When a Zn atom (bonded to 4 O; 2.86 Å from the defect) at an O vacancy (charge +2; the missing O was bonded to 1 In and 3 Zn; nearest metals Zn at 2.0 Å, Zn at 2.0 Å, In at 2.4 Å, Zn at 2.5 Å and Zn at 2.9 Å) in amorphous InGaZnO_x (In/Ga/Zn molar ratio 1/3/6) is calculated with r²SCAN (remark: not checked against measurements; a learned potential made the glass; without the cell's charged background, about 0.2 eV higher per unit of positive charge; with the core hole its sign may differ), the Zn 1s XPS binding energy shift (initial-state approximation) referenced to the mean of all Zn sites in the defect-free film is 0.22 eV and the initial-state contribution to the Zn 1s binding energy shift, referenced to the same atom with no defect present is -0.02 eV.

We ran rev-vdW-DF2 on RuF5* dissociation to RuF4* + F* on NH/Ru(0001) with 7.9 NH species/nm² (1.02 nm² cell) (remark: this method missed its lab check on clean surfaces' barriers; the layer rearranges into a higher form than its reference, and a lower one may exist) and found that its transition-state energy relative to the adsorbed reactant is 0.62 eV, its TS energy vs. gas-phase reactant is -3.58 eV and its TS energy shift, covered minus clean surface, gas-referenced is 0.57 eV.

When a free-standing (110)-cut membrane of rutile-structured GeO2 (P42/mnm) comprising 4 cationic layers (2×1 cell, with 1 × (O added as a peroxide) on each face per 36 Å² cell) is calculated with r2SCAN+rVV10 (remark: the same calculation in HSE06 missed its lab check; the k-mesh can miss a band edge), the mean bulk-based ionization potential (IP) of the top and bottom surfaces is 8.67 eV.

When the transition state of the gas-phase protolysis SnHCl3 + H2 → SnH2Cl2 + HCl (singlet path) is calculated with ωB97X-D3(BJ), the magnitude of the imaginary vibrational frequency is 1141 1/cm, the length of the additional Sn-H bond between the two reactants is 2.09 Å, the Mayer bond order of the additional Sn–H bond between the two reactants is 0.17 and the total Hirshfeld charge of the reactant 1 fragment is -0.06 e.

We ran RPBE on rescaled r2SCAN geometries on an excess carbon atom in a-Ta75Si25 (in one cell, at the highest saddle of the easiest endless path, with nearby atoms Si 2.02, Ta 2.05, Ta 2.06, Ta 2.13, Ta 2.45 Å away, without zero-point energy) (remark: not checked against measurements; for H in metallic glasses such barriers are mostly above the measured ones; a learned potential made the glass) and found that its activation energy for carbon permeation per atom, relative to diamond is 0.70 eV and its diffusion activation energy is 2.42 eV.

When an O atom (bonded to 2 Ga and 2 Zn; 2.83 Å from the defect) at an O vacancy (charge 0; the missing O was bonded to 1 In, 1 Ga and 1 Zn; nearest metals Ga at 1.7 Å, Zn at 1.7 Å, In at 2.2 Å, In at 3.0 Å and Zn at 3.3 Å) in amorphous InGaZnO_x (In/Ga/Zn molar ratio 2/1/3) is calculated with LAK on r2SCAN geometries (remark: such values missed their lab check; a learned potential made the glass), the ¹⁷O quadrupolar coupling constant C_Q is 1.60 MHz.

We ran RPBE on r2SCAN geometries on Ga on Si's site in MoSi2 (space group I4/mmm) (rich limits set by the pure elements or spontaneous vacancies, ignoring other compounds) (remark: not checked against measurements; may not be converged with the cell's size) and found that its dissolution energy of Ga from bulk Ga (Mo-rich) is -0.15 eV and its dissolution energy of Ga from bulk Ga (Si-rich) is 0.55 eV.

When polar o-HfO2 (Pca21) with 12.5% La on the cation sublattice, 3.12% compensating vacancies on the O sublattice and sequential dopant filling of neighboring cation planes normal to the a axis (stress-free, Hf28La4O62 cell) is calculated with r2SCAN+rVV10, the density ρ is 9.842 g/cm^3 and the effective polar phonon frequency is 280 1/cm.